DFT results

(100) CaCu2GeSe4 surface (I-42m, #121), d_slab = 9.1 Å
functional: DFT-r2SCAN
electron affinity: 3.81 eV

Na2CrO4 (I-42m), (100) surface, 11.0 Å film
functional: DFT-PBEsol
electron affinity: 3.90 eV

(010) Cu2S3Sn surface (Fdd2, #43), d_slab = 5.7 Å
functional: DFT-PBEsol
electron affinity: 4.86 eV

(010) MgO2Sn surface (Ama2, #40), d_slab = 9.3 Å
functional: DFT-r2SCAN
electron affinity: 2.45 eV

Sn2GeS2Se4 (C2/m), sheet, 2 layers
functional: HISS
electron affinity: 5.37 eV

(010) BGa2P3 surface (Cm, #8), d_slab = 16.3 Å
functional: DFT-PBEsol
electron affinity: 5.00 eV

Ga3In3SeTe5 (Cm, #8), 2D form, 1-layer-thick film
functional: HSE06+D3
remark: doubtful
electron affinity: 3.42 eV

(11-20) Cl6CsI surface (R-3m, #166), d_slab = 5.0 Å
functional: DFT-HSE06
electron affinity: 4.67 eV